Computed values

[HISS] Ba2Au5Ag5 in Pmmm, Cs substituting for Ba (next to 12 Ag and 6 Au), 25% Cs: density of states within about 0.4 eV of the Fermi level = 0.313 states/eV per atom
[r2SCAN] Ti3CuGa3 in C2/m, (001) surface, film thickness 13.4 Å: surface energy = 1.8 J/m2
[r2SCAN] LaPd4ZnAl2 in R-3m, indium dopant on a zinc site, 1/4 substitution: substitution energy = 0.7 eV
[r2SCAN+D3(BJ)] HfZrTaTeSe5 in Cm: density of states within about 0.4 eV of the Fermi level = 0.365 states/eV per atom, energy of mixing from HfZrTaTe6 and HfZrTaSe6 in the Cm structure = 11.79 meV/atom
[SOGGA11] Mn2PtCu in F222 (remark: not the ground state): volume = 15 Å³/atom
[AM05] Cu3VSeS3 in R3m: mean electron mass = 1.65 m_e
[LDA] ZrTeS4, neutral zirconium-on-tellurium antisite defect in a sheet, 36-atom host supercell: electron affinity = 5.2 eV
[PBEsol+D3(BJ)] In2Ga2SSe3 in Pm, two-dimensional crystal, number of layers: 2 (remark: doubtful): electron affinity = 4.4 eV